Q: What does HSE06 give for a Si-site vacancy in 4H-carborundum (4H polytype, charge -2, spin 1, on the quasi-cubic site of Si, about Cs symmetry, nucleus: C with 3 Si at 1.82 Å, 3.37 Å from the atom with the most spin, mean of 2 alike) (remark: not fully relaxed)?
A: The A$_{iso}$(¹³C) is 48.1 MHz, the ¹³C anisotropic hyperfine parameter b (A∥ = a + 2b) is 22.2 MHz, the net unpaired spin inside the atomic Voronoi polyhedron is 0.503 electrons, the integrated s spin density inside the atomic PAW sphere is 0.022 electrons and the PAW-sphere p spin population of the atom is 0.255 electrons.

Task: estimate the harmonic transition-state theory on optB88-vdW//rev-vdW-DF2 result for the reaction AlH3(N(CH3)3)* → AlH2(N(CH3)3)* + H* on Ru(0001) precovered with 13.8 Al per nm² (supercell area of 1.02 nm²) (remark: the same calculation in rev-vdW-DF2 missed its lab check on clean surfaces' barriers; an adsorbed state may be short-lived; the surface itself rearranges; no saddle, as the path falls straight to the products; may be too fast, as any rise to the separated fragments isn't counted; further bonds break past the saddle).
Answer: log10 k$_f$(200 °C) in s⁻¹ 11.2, log10 k$_f$(300 °C) in s⁻¹ 11.6 and log10 k$_f$(400 °C) in s⁻¹ 11.8